DFT results

compound	symmetry	case	functional	remark	result
Pd$_{2}$Co	Immm, #71	+1.5% (001) biaxial strain	r²SCAN	-	total magnetic moment per atom 0.9 μB/atom
PdPtCo$_{2}$	Pmmm, #47	-	PET-OMat-S (machine-learned potential)	-	incompressibility 149 GPa
PdTe$_{5}$	C2/m, #12	-1% (001) biaxial strain	r²SCAN	-	cell volume per atom 30 Å³/atom
Zr4FePdP2	Pm	-	PBEsol	-	average Fe-site bond length (9 nearest neighbors) 2.624 Å
Ta$_{2}$TiSi$_{2}$	P4/mbm, #127	-	WC	-	mean density of states in a window of roughly ±0.2 eV centred on E$_{F}$ 0.294 states/eV per atom
MnRe2O8	P-3m1	+0.5% biaxial strain in the (0001) plane	rVV10	not the ground state	computed band gap E$_{g}$ 1.2 eV
GeNi6Ga	P4/mmm	-	PBEsol	-	cell volume per atom 11 Å³/atom
AlRbSe$_{2}$O$_{8}$	P$\bar{3}$m1, #164	under 8 GPa	HSE06	-	computed band gap E$_{g}$ 5.4 eV